{"compound": "B4N2PAs", "space_group": "P3m1", "system": "+1.5% [11-20]/[0001] shear strain", "method": "GFN1-xTB (tight binding)", "lowest optical phonon at the zone centre (negative if imaginary) [cm⁻¹]": 126.8}
{"compound": "hexagonal Pd2Ge", "space_group": "P-62m", "system": "+5.4% [0001]/[11-20] shear strain", "method": "SevenNet-l3i5 (machine-learned potential)", "lowest optical phonon at the zone centre (negative if imaginary) [cm⁻¹]": 37.57}
{"compound": "Mo4Rh3Pt", "space_group": "Cmm2", "method": "PBEsol", "lowest optical phonon at the zone centre (negative if imaginary) [cm⁻¹]": 103.5, "electron-phonon coupling constant λ": 0.369, "electrons' mean free path at 300 K [nm]": 8.431}
{"compound": "Ti4C2SnP", "space_group": "P-6m2", "method": "PET-OMAD-S (machine-learned potential)", "lowest optical phonon at the zone centre (negative if imaginary) [cm⁻¹]": 85.24}